Calculations on the (001) face of Ta₂NbGe₆ (No. 21) (film thickness 20.3 Å) with vdW-DF-cx (remark: doubtful: it includes the strain energy of another functional's geometry) yield a surface energy of 2.07 J/m2.

With WC, we obtain for the (111) face of fcc Ru (film thickness 11.0 Å) a density of states within about 0.2 eV of the Fermi level of 1.298 states/eV per atom.

Calculations on the (100) face of SnHfO₄ (No. 65) (film thickness 13.5 Å) with LDA yield a computed smallest direct gap of 1.505 eV.

With rSCAN, we obtain for La₃NbO₇ (No. 63) (remark: doubtful: it includes the strain energy of another functional's geometry) a formation energy of -3.65 eV/atom.

With LDA, we obtain for Sn₂GeSi₂CN₈ (No. 6) an electron effective mass of 0.45 m_e.

Calculations on Ga₄SeS₃ (No. 8) with r²SCAN+rVV10 yield a hole mass (harmonic mean over directions) of 0.411 m_e.

With PBE+D3(BJ), we obtain for the (010) face of In₂GaP₂As (No. 44) (film thickness 8.3 Å) an electron affinity of 4.08 eV.

With WC, we obtain for the (010) surface of AuCuSn2 (Pnnm) (14.4 Å film) a density of states within about 0.2 eV of the Fermi level of 0.424 states/eV per atom.